First-principles data

Compound	Symmetry	Case	Method	Result
Hf3Ge2	P4/mbm	Sb substituting for Hf (4-fold site), 1 in 18	r2SCAN	unit-cell parameter a 7.145 Å; lattice constant c 3.681 Å; average bond length at the dopant site (4 nearest neighbors) 2.901 Å; volume change per atom 0.276 %
orthorhombic ordered Cd$_{0.75}$Hg$_{0.25}$S$_{0.75}$Te$_{0.25}$	Pmm2	Cl atom occupying a S lattice site (site 2 of 3), 8.33% Cl doping	r2SCAN	unit-cell parameter a 4.354 Å; b-axis length 4.336 Å; lattice constant c 12.04 Å; average bond length at the dopant site (4 nearest neighbors) 2.977 Å; volume change per atom 2.463 %
cubic F$_6$FeFr$_2$K	Fm-3m	Ca atom occupying a K lattice site, sublattice concentration 1/4	PBEsol	unit-cell parameter a 9.006 Å; average bond length at the dopant site (6 nearest neighbors) 2.338 Å; volume change per atom -2.532 %
orthorhombic ordered MoSe$_{1.5}$Te$_{0.5}$	Imm2	Bi atom occupying a Mo lattice site (site 2 of 3), 12.5% Bi doping	r²SCAN+rVV10	unit-cell parameter a 3.477 Å; b-axis length 26.54 Å; lattice constant c 6.018 Å; average bond length at the dopant site (6 nearest neighbors) 2.770 Å; volume change per atom 4.875 %
Y2Au4ZnGa3	C222	Ni substituting for Au (site 2 of 3), 1 in 12	r2SCAN	unit-cell parameter a 6.060 Å; b-axis length 6.033 Å; lattice constant c 10.52 Å; average bond length at the dopant site (4 nearest neighbors) 2.390 Å; volume change per atom -1.520 %
Zr4TiC5	C2/m	Na substituting for Zr (site 1 of 2), 1 in 12	r2SCAN	unit-cell parameter a 5.703 Å; b-axis length 3.295 Å; lattice constant c 13.53 Å; average bond length at the dopant site (6 nearest neighbors) 2.486 Å; volume change per atom 0.707 %
cubic Ni$_2$SnTi	Fm-3m	Si atom occupying a Sn lattice site, sublattice concentration 1/8	r2SCAN	unit-cell parameter a 6.033 Å; average bond length at the dopant site (8 nearest neighbors) 2.387 Å; volume change per atom -1.680 %
tetragonal ordered AlP$_{0.25}$As$_{0.75}$	I-42m	-	r2SCAN	unit-cell parameter a 5.626 Å; lattice constant c 11.26 Å